At the DFT-r2SCAN level, CdLuNO [Pmma, orthorhombic] (cell parameters taken from MgLuNO) (remark: without LO-TO splitting) shows a top optical phonon of 619 cm⁻¹.
According to r²SCAN+rVV10, LaLuV2O8 [I-4m2] (+0.5% biaxial strain in the (001) plane) has an energy relative to the unstrained cell of 0.515 meV/atom and a mean in-plane stress, positive in tension of 1.174 GPa.
According to PET-OMAD-S (machine-learned potential), ordered Zn0.5Mg0.5S [P4/mmm, tetragonal] has an energy of formation of -1.02 eV per atom.
At the PET-OMat-S (machine-learned potential) level, TiMoN2 [Amm2, orthorhombic] (remark: without LO-TO splitting) shows a top optical phonon of 618 cm⁻¹.
At the optB86b-vdW level, LaAuGa2Al4 [P4/mmm, tetragonal] shows an energy of formation of -0.50 eV per atom.
At the vdW-DF level, SrLaIr [Cmcm, orthorhombic] shows a density of states within about 0.2 eV of the Fermi level of 0.671 states/eV per atom.
According to Stillinger-Weber (force field), Zn7S2Se2Te3 [R3m, rhombohedral] (remark: without LO-TO splitting) has a top optical phonon of 417 cm⁻¹.
At the OFR2 level, TiCoNiAl [Pmmm, orthorhombic] shows a density of states within about 0.2 eV of the Fermi level of 0.805 states/eV per atom and a mean Fermi velocity of 3.216 10⁵ m/s.
According to DFT (LDA), W2Cu [P-3m1] has an energy of formation of 0.31 eV per atom.
According to DFT-HSE06, MoRh [P4/mmm, tetragonal] has a lowest optical phonon at the zone centre (negative if imaginary) of 147.1 cm⁻¹.
At the r²SCAN+D3(BJ) level, CaIn2SnO6 [R3] (remark: doubtful: it includes the strain energy of another functional's geometry) shows an energy of formation of -2.19 eV per atom.
At the DFT-PBEsol level, CaCo2P2 [I4/mmm, tetragonal] shows a calculated band gap of 0.00 eV.